Q: What does HISS give for phi-AgIn2?
A: The DOS within ~0.4 eV of EF is 0.315 states/eV per atom.

Task: estimate the TM result for InBiS2 (space group C2/m, no. 12) (at 8 GPa).
Answer: DOS within ~0.4 eV of EF 0.157 states/eV per atom

Q: What does SCAN give for Ca2Pd4SiGeAs2 (space group Amm2)?
A: The DOS within ~0.4 eV of EF is 0.446 states/eV per atom.

Q: What does DFT (PBEsol) give for Ti2AgAl3 (space group P2/m, no. 10)?
A: The DOS within ~0.4 eV of EF is 0.522 states/eV per atom.

Task: estimate the LDA (VWN) result for TiMo3 (space group Immm, no. 71).
Answer: DOS within ~0.4 eV of EF 0.801 states/eV per atom

Task: estimate the rev-vdW-DF2 result for Zn2InHgAl2 (space group P4mm, no. 99) (remark: doubtful).
Answer: DOS within ~0.4 eV of EF 0.325 states/eV per atom

Q: What does LAK give for D019 WIr3 (space group P63/mmc)?
A: The DOS within ~0.4 eV of EF is 0.517 states/eV per atom.

Task: estimate the r2SCAN+SOC result for Hf4ZrS9Te (space group P3m1) (+1.5% uniaxial strain along [11-20]).
Answer: DOS within ~0.4 eV of EF 0.178 states/eV per atom